Q: What does r2SCAN meta-GGA give for TiFeTlS3 [#2]?
A: The size of the spin moment per iron atom with spin-orbit interaction included is 2.93 μB and the size of the spin moment per titanium atom with spin-orbit interaction included is 0.41 μB.

Q: What does r2SCAN meta-GGA give for Sr3MoN4 [C2/c]?
A: The average QTAIM atomic volume of Sr is 19.0 Å^3, the average QTAIM atomic volume of Mo is 12.1 Å^3 and the average QTAIM atomic volume of N is 20.3 Å^3.

Q: What does r2SCAN meta-GGA give for SnGa3Pd4Y2 [#115]?
A: The CIE 1976 lightness is 79, the colour parameter a* is 3, the CIELAB b* is 11 and the CIELAB chroma C* is 12.

Task: estimate the r2SCAN meta-GGA result for In2Pd4La [#139].
Answer: C11 171 GPa, C12 113 GPa, C13 82.5 GPa, C33 161 GPa, C44 30.1 GPa and C66 30.0 GPa